Simulation summary

With r²SCAN+rVV10, we obtain for Ta8Nb2C5 (C2/m) a mean atomic volume of 13.8 A^3/atom. With r²SCAN+rVV10, we obtain for VSiO4 (I41md) a net magnetic moment μ of 0.17 μB per atom. Calculations on TaNb2TiN4 (R3m) with LAK (remark: doubtful: it includes the strain energy of another functional's geometry) yield a ΔH_f of -1.20 eV atom⁻¹. Calculations on Ca3FeGe2O8 (C2/c) with PBE+U yield a highest spin magnetic moment among all atomic sites of 3.740 Bohr magnetons.